optPBE-vdW run on RuCo3La2Ge4 (space group P-4m2), V_Co⁰ (site 2 of 3), supercell size: 30 atoms finished: D(E) averaged from about 0.4 eV below to about 0.4 eV above E_F = 0.685 states/eV per atom, DOS spin polarization near E_F = 5.87 %, largest local spin magnetic moment μ_spin = 0.496 μ_B
HSE run on ZnZrHfMg (space group P4mm), W_Hf, 1-in-8 replacement (remark: doubtful: the cell isn't fully relaxed) finished: D(E) averaged from about 0.4 eV below to about 0.4 eV above E_F = 0.535 states/eV per atom
SG4 run on La8Cd3Mg3Ge2 (space group I4/mmm) finished: D(E) averaged from about 0.4 eV below to about 0.4 eV above E_F = 0.957 states/eV per atom, Mg3La4Ge–Cd3La4Ge mixing energy (P4/mmm endmembers as reference) = 3.752 meV/atom
r²SCAN run on PtCoIr (space group I4mm) finished: D(E) averaged from about 0.4 eV below to about 0.4 eV above E_F = 1.008 states/eV per atom, largest local spin magnetic moment μ_spin = 2.094 μ_B
OFR2 run on InAg2La5 (space group I4/mcm) finished: D(E) averaged from about 0.4 eV below to about 0.4 eV above E_F = 1.342 states/eV per atom
r²SCAN run on MoTiW2Si4 (space group Pmm2), Nb_W (site 3 of 4), 1-in-8 replacement finished: D(E) averaged from about 0.4 eV below to about 0.4 eV above E_F = 0.455 states/eV per atom
AM05 run on elpasolite NiKRb2F6 finished: D(E) averaged from about 0.4 eV below to about 0.4 eV above E_F = 0.293 states/eV per atom, DOS spin polarization near E_F = 88.92 %, largest local spin magnetic moment μ_spin = 0.752 μ_B
HSE run on Bi2ZrHf3As2 (space group P3m1) finished: D(E) averaged from about 0.4 eV below to about 0.4 eV above E_F = 0.234 states/eV per atom
HSE run on FeZr6Sb2 (space group P31m), Ta_Zr (14-fold site), 1-in-18 replacement finished: D(E) averaged from about 0.4 eV below to about 0.4 eV above E_F = 0.615 states/eV per atom
r²SCAN run on ZnFe2Hf2 (space group P4/mbm), Co_Fe, 1-in-12 replacement finished: D(E) averaged from about 0.4 eV below to about 0.4 eV above E_F = 0.737 states/eV per atom, DOS spin polarization near E_F = -6.52 %, largest local spin magnetic moment μ_spin = 1.944 μ_B
GGA-PBEsol run on HfTiMoSi6 (space group P2), Zr substituting for Hf, 1 in 4 finished: D(E) averaged from about 0.4 eV below to about 0.4 eV above E_F = 0.293 states/eV per atom
r2SCAN-L run on InGa5N5Sb (space group P3m1) finished: D(E) averaged from about 0.4 eV below to about 0.4 eV above E_F = 0.102 states/eV per atom
GGA-PBEsol run on AlIn5N4P2 (space group P3m1) finished: D(E) averaged from about 0.4 eV below to about 0.4 eV above E_F = 0.104 states/eV per atom, modulus of rigidity (Hill average) = 34.67 GPa, VRH-averaged elastic modulus E = 93.58 GPa, stiffness matrix element C11 = 146.2 GPa, stiffness matrix element C12 = 79.49 GPa, stiffness matrix element C13 = 72.13 GPa
GGA-PBEsol run on Ga3InPSb3 (space group P1), As_Sb (next to 3 Ga and 1 In), 1-in-12 replacement finished: D(E) averaged from about 0.4 eV below to about 0.4 eV above E_F = 0.074 states/eV per atom
HISS run on Pd6Ca2Sb (space group C2/m), Li_Pd (10-fold site), 1-in-24 replacement finished: D(E) averaged from about 0.4 eV below to about 0.4 eV above E_F = 0.355 states/eV per atom
r²SCAN run on TiCu3Te3Se (space group R3m), I substituting for Te, 1 in 12 finished: D(E) averaged from about 0.4 eV below to about 0.4 eV above E_F = 0.583 states/eV per atom
optPBE-vdW run on CuLaCa2 (space group P4mm), Cu_La⁰, supercell size: 32 atoms finished: D(E) averaged from about 0.4 eV below to about 0.4 eV above E_F = 1.076 states/eV per atom
GGA-PBEsol run on ordered NbAs0.375P0.625 (space group Pmm2) finished: D(E) averaged from about 0.4 eV below to about 0.4 eV above E_F = 0.279 states/eV per atom, modulus of rigidity (Hill average) = 108.4 GPa, VRH-averaged elastic modulus E = 273.9 GPa, Poisson's ratio ν_H in the Hill approximation = 0.263
HSE run on In2Ba3Ge4 (space group C2/m), Ga_Ge (next to 3 In), 1-in-12 replacement finished: D(E) averaged from about 0.4 eV below to about 0.4 eV above E_F = 0.195 states/eV per atom
r2SCAN+rVV10 run on Pt2CoZr (space group I4/mmm), Zr_Pt⁰, supercell size: 36 atoms finished: D(E) averaged from about 0.4 eV below to about 0.4 eV above E_F = 0.495 states/eV per atom, DOS spin polarization near E_F = -23.27 %, total magnetic moment per cell = 13.18 μ_B, largest local spin magnetic moment μ_spin = 1.883 μ_B
GGA-PBEsol run on GaZn3Pt4Ca2 (space group P-4m2), V_Zn⁰ (4-fold site), supercell size: 30 atoms finished: D(E) averaged from about 0.4 eV below to about 0.4 eV above E_F = 0.332 states/eV per atom
HSE run on Hf3Te (space group P1), P_Te, 1-in-8 replacement finished: D(E) averaged from about 0.4 eV below to about 0.4 eV above E_F = 0.485 states/eV per atom
HSEsol run on RhAuSn2 (space group P-3m1), Ru substituting for Rh, 1 in 9 finished: D(E) averaged from about 0.4 eV below to about 0.4 eV above E_F = 0.392 states/eV per atom
r2SCAN+SOC run on Pt3Te8 (space group R-3) finished: D(E) averaged from about 0.4 eV below to about 0.4 eV above E_F = 0.470 states/eV per atom